Zn10AgZr [#47] by r²SCAN => states at the Fermi level 0.23 per eV per atom